According to r²SCAN, an O atom (neighbours In at 2.02 Å (which has 5 O), In at 2.08 Å (5 O), In at 2.17 Å (6 O), In at 2.58 Å (6 O)) in amorphous In-Ga-Zn-O (In:Ga:Zn = 5:1:6) (non-defective cell, melt-quench realization 6) (remark: not checked against measurements; a learned potential made the glass) has a ΔEB(O 1s, initial state) with respect to the pristine-film O average of -0.13 eV.

According to DD-PBE0 on HSE06 geometries, a nitrogen interstitial complexed with a nitrogen interstitial in aluminum nitride (charge +1, spin 1/2, about C1 symmetry, nucleus: N with 1 N at 1.40 Å and 3 Al at 1.88 to 1.93 Å, 1.4 Å from the atom with the most spin) has a ¹⁴N isotropic hyperfine coupling constant of -0.01 MHz, a nitrogen-14 anisotropic hyperfine parameter (A∥ − a)/2 of 3.55 MHz, a ¹⁴N quadrupole coupling constant e²qQ/h of 5.10 MHz and an atomic spin population (Voronoi partitioning) of 0.054 electrons.

According to HSE, interstitial O near the interface of Si4O5N2 on Si(001) (2.7 Å into the amorphous Si4O5N2 from interface 1, bonded to 1 N + 1 Si at charge 0, bonded to 2 Si at charge -2) (remark: one site in one model; not converged with the cell's size; this method missed its lab check; includes rebonding) has a mass-weighted distortion ΔQ (0/-1) of 6.2 amu^½ Å.

According to PBEsol on rescaled r2SCAN geometries, an unsupported 1.06-nm-thick nanosheet with (100) faces, made of titanium nitride (Fm-3m) (slab of 5 atomic layers, ordered O adlayer (5.6 atoms/nm²) on the top surface) (remark: not checked against measurements; partly reconstructed from the ideal cut) has an oxygen adsorption energy ΔE_ads per adatom (referenced to ½ O2, negative if favorable, without zero-point correction) of -2.32 eV.

At the rev-vdW-DF2 level, CNH(ads) → CN(ads) + H(ads) on Al/Cu-terminated θ-CuAl2(101) (remark: a much lower path may exist) shows a N-H bond length in the transition state (breaking bond) of 1.34 Å, an abs(ν_imag) at the TS, rigid slab of 1097 1/cm, a net adsorbate charge at the transition state from Bader analysis of -0.76 e and a change in forward activation energy on including zero-point energy of -0.22 eV.

According to RPBE+D4, Mg substituting for Si at the coincidence interface of Si-terminated CoSi2(111) with two sheets of graphene (one solute atom per 1.10 nm², matched at 3:7 surface cells, rotated by 10.9°, graphene strained by 0.1% and 0.1%) (remark: not checked against measurements; an idealized interface, with no sites tried inside the graphene) has a lowest segregation energy, referenced to a substitutional site in bulk CoSi2 (negative values favour segregation) of -1.96 eV.

At the r2SCAN on r2SCAN+rVV10 geometries level, a surface Rh atom (bonded to H and 9 Rh, and to Si of the adsorbate; 0.1 Å above the adsorbate-free surface's top heavy atom) beside the adsorbed product of the step SiH2Cl* → SiH2* + Cl* (earlier: SiH2Cl2 dissociates at its bond to Cl) on clean (111) surface of rhodium (surface concentration Γ = 1.01 nm⁻²) (remark: the product may have lower forms) shows a Bader charge on Rh in the ground state of -0.31 e and a Bader charge of Rh with the core hole (hole charge included) of -0.36 e.

At the HSE level, a hafnium interstitial in zircon-type ZrSiO4 (at the lowest point of the migration energy curve) (remark: not checked against measurements) shows a lowest of the three principal elastic dipole components, charge +4, Fermi level pinned to the VBM (positive = lattice dilation) of 16.6 eV, an intermediate principal value of the elastic dipole tensor (positive = expansive) for charge state +4, Fermi level at the VBM of 28.4 eV and an elastic dipole tensor, max. principal value (q = +4, EF at VBM, > 0 for expansion) of 38.5 eV.

At the optB88-vdW//rev-vdW-DF2 level, the reaction Ni(CH2CHCH2)(Cp)* → Ni(CH2CHCH2)* + (Cp)* on Ni-terminated δ-Ni2Si(100) (axes b < a < c) precovered with 22.9 Ni per nm² (1.05 nm² of surface per periodic cell) (remark: the same calculation in rev-vdW-DF2 missed its lab check on clean surfaces' barriers; an adsorbate's ring lies on the surface, and has nearly left its metal; an adsorbed state may be short-lived; the program warned about an electronic state) shows an ETS − EIS, with the adsorbed reactant as initial state of 0.26 eV.

At the r²SCAN level, a Zn atom (bonded to 4 O; 3.98 Å from the defect) at an O vacancy with one H 4.3 Å away (charge +1; as H on metal; the missing O was bonded to 3 Ga and 1 Zn; the metals nearest to the vacant site are Ga at 2.1 Å, Zn at 2.2 Å, Ga at 2.4 Å, Ga at 2.5 Å and Ga at 3.1 Å) in reduced-density amorphous InGaZnO4 (ρ = 5.53 g cm⁻³) (remark: such values missed their lab check; a learned potential made the glass; the structure isn't a minimum in HSE06) shows a zinc-67 quadrupolar coupling C_Q of -27.1 MHz and a quadrupole asymmetry parameter η of 0.80.

At the HSE06 ΔSCF on r2SCAN geometries level, sulfur incorporated on the phosphorus sublattice complexed with nitrogen incorporated on the phosphorus sublattice in indium phosphide (charge +1, atom: In with 1 N at 2.22 Å, 2 P at 2.56 Å and 1 S at 2.70 Å, 2.2 Å from the defect) (remark: such values missed their lab check, which had only other elements; one k-point can split like atoms by about 0.3 eV) shows a ΔEB(In 3d) relative to the perfect crystal of 0.74 eV.

At the HSE level, a nitrogen vacancy defect complexed with tin incorporated on the gallium sublattice in gallium nitride (energetically preferred configuration in each charge state) (remark: not checked against measurements) shows a trap level Et − Ev (+/0) of 2.59 eV, a pressure coefficient of the (+1/0) transition level relative to the valence band maximum of -5 meV/GPa and a pressure coefficient of the (+1/0) transition level relative to the conduction band, as depth below the CBM of 43 meV/GPa.

At the r2SCAN+rVV10 level, a ferroelectric Pca2_1 Hf0.5Zr0.5O2(001) film sandwiched between Ti-terminated TiN(111) electrodes under short-circuit conditions (8 cation planes thick, ordered alloy, rock-salt TiN strained to fit the film, abrupt single-domain model, polarization counted from cubic fluorite, with Al in place of the metal of the electrode's first plane at its top interface, polarized toward the top interface, planes counted from the interface that the polarization points away from) (remark: not checked against measurements; the film became distorted at an interface) shows a mean net Bader charge on the cations of cation layer 1 of 2.18 e, a mean net Bader charge on the cations of cation layer 2 of 2.67 e, a mean net Bader charge on the cations of cation layer 3 of 2.67 e, a mean net Bader charge on the cations of cation layer 4 of 2.67 e, a mean net Bader charge on the cations of cation layer 5 of 2.67 e and a mean net Bader charge on the cations of cation layer 6 of 2.62 e.

According to r2SCAN+rVV10, 4.4 HF/nm² adsorbed on fluorinated α-Al2O3(0001) with an initial bridging-F coverage of 15.3 nm⁻² (simulation cell with a 1.37 nm² cross-section parallel to the surface) (remark: a rebuilt layer, which a real surface needn't reach; from a provisional projection) has a mean ICOHP of the intact back bonds to F before the modification (lifted surface Al bonded to 2 F of the added atoms) of -4.83 eV and a mean ICOHP of the intact back bonds to F after the modification (lifted surface Al bonded to 2 F of the added atoms) of -4.88 eV.

At the HSE level, a fluorine interstitial complexed with chlorine incorporated on the carbon sublattice in 4H-silicon carbide (4H polytype, charge -1, spin 1/2, on the hexagonal site of C, about C1 symmetry, nucleus: C with 4 Si at 1.84 to 1.89 Å, 1.84 Å from the atom with the most spin) shows an A_iso(¹³C) of 22.6 MHz, a ¹³C anisotropic hyperfine parameter b (A∥ = a + 2b) of 2.45 MHz, an atomic spin population (Voronoi partitioning) of 0.030 electrons, a site-projected net spin of s character (PAW sphere) of 0.003 electrons and a p-orbital spin population in the atom's PAW sphere of 0.006 electrons.

At the HSE level, a-In-La-O (In:La = 5:1) containing an H_i defect (remark: a learned potential made the glass; not checked against measurements; the RPA puts such levels lower in energy; some of its traps are shallow in r2SCAN, and may ionise in a larger cell) shows a standard deviation among sites of the thermodynamic charge transition level (+1/-1) of 0.31 eV and a site-to-site variation (standard deviation) of the +1/-1 level, after any energetically favorable hop at each charge of 0.31 eV.

At the transition-state theory on rev-vdW-DF2//r2SCAN+rVV10 level, the reaction O-H* + SnEt4 → O-SnEt3* + C2H6 (first ligand exchange) on hydroxylated rutile SnO2(110) with 4.7 terminal OH and 4.7 bridging OH per nm² (cell cross-section 1.29 nm² parallel to the surface) (remark: r2SCAN+rVV10 missed its lab check on barriers; other bonds change too; sensitive to the slab's thickness) shows a log₁₀ of the first-order rate constant for reaction from the adsorbed state, in s⁻¹, at 100 °C of 0.4, a log₁₀ of the first-order rate constant for reaction from the adsorbed state, in s⁻¹, at 200 °C of 3.0, a log₁₀ of the first-order rate constant for reaction from the adsorbed state, in s⁻¹, at 300 °C of 4.7 and a log₁₀ of the first-order rate constant for reaction from the adsorbed state, in s⁻¹, at 400 °C of 5.9.

According to G0W0@ωB97X-D3(BJ)//ωB97X-D3(BJ), gaseous GaMe2(hfac) (name: (hexafluoroacetylacetonato)dimethylgallium) (remark: not checked against measurements) has an electron binding energy of occupied level 2, numbered downward from the highest with degenerate levels taken together of 10.8 eV, an electron binding energy of occupied level 3, numbered downward from the highest with degenerate levels taken together of 11.5 eV, an electron binding energy of occupied level 4, numbered downward from the highest with degenerate levels taken together of 11.8 eV, an electron binding energy of occupied level 5, numbered downward from the highest with degenerate levels taken together of 13.4 eV, an electron binding energy of occupied level 6, numbered downward from the highest with degenerate levels taken together of 14.1 eV and an electron binding energy of occupied level 7, numbered downward from the highest with degenerate levels taken together of 14.4 eV.

According to GGA-PBEsol, perovskite SrTiO3 with 4 Ba for Sr in 8 formula units (one quasi-random cell, (110) film at -2% biaxial strain, space group Ama2, pseudocubic axes a ≤ b, single domain at 0 K and fixed strain) (remark: the same calculation in r2SCAN+rVV10 missed its lab check; for one orientation of the dopants; the cell is polar, so this may be a frozen ferroelectric's response; omits the quantum motion that keeps real SrTiO3 non-polar) has a minimum eigenvalue of the total (electronic + ionic) dielectric tensor of 70.2, an intermediate principal component of the diagonalized static dielectric tensor of 81.6 and a static dielectric constant κ along the highest-permittivity principal axis of 136.

According to LAK + Landauer transport, Mg at the Σ9 (114)[1-10] symmetric tilt grain boundary in bcc W (substituting for W, 1.17 solute atoms per nm²) (remark: the same calculation in r2SCAN missed its lab check on pure metals' clean boundaries; may not be converged) has a ΔγGB (specific resistance change from the clean GB) of 0.090 fΩ m², an areal resistance of 1.64 fΩ m², an average electron reflection coefficient of 55.6 % and an area-normalised Landauer conductance, G/A of 0.3400 ×10¹⁵ S/m².

According to RPBE on r2SCAN+rVV10 geometries, a shorted capacitor of polar (Pca21) HfO2 (001) between Si-ended CoSi2(001) electrodes (8 cation planes thick, fluorite-type CoSi2 strained to fit the film, abrupt single-domain model, polarization counted from cubic fluorite) (remark: the same calculation in r2SCAN+rVV10 missed its lab check; the electrode is strained by up to 5.6%; includes any change in the interface's bonding) has a change in electron Schottky barrier height on polarization reversal (P away from minus toward the electrode) of 0.02 eV.

At the optB86b-vdW on r2SCAN geometries level, vacancy-mediated migration of rhenium in Ti2AlN (P63/mmc) (Al-site substitutional–vacancy pair, vacancy also on the Al site) (remark: not checked against measurements) shows a solute–vacancy binding enthalpy at 0 K (positive when the pair is bound) of 0.02 eV.

According to DD-r2SCAN, sulfur incorporated on the oxygen sublattice complexed with fluorine incorporated on the oxygen sublattice in low quartz (silica) (spin-polarized, total moment 1 μB at charge state 0 and 0 μB at charge state -1, not the lowest-energy structure but a metastable one at charge state -1) (remark: one charge is never the lowest (negative U)) has a total mass-weighted distortion ΔQ (0/-1) of 7.76 amu^½ Å and a maximum atomic displacement between charge states 0 and -1 of 0.60 Å.

At the LDA on r2SCAN+rVV10 geometries level, an unsupported 8-cation-layer Hf0.5Zr0.5O2 (011) slab cleaved from the monoclinic P21/c phase (Hf planes alternating with Zr planes, HCl coverage: 3 per 38 Å² cell on each face) (remark: not checked against measurements; some molecules are loosely bound and turn easily; sensitive to the arrangement of H) shows a size of the vacuum-level shift from one face to the other of 0.75 eV.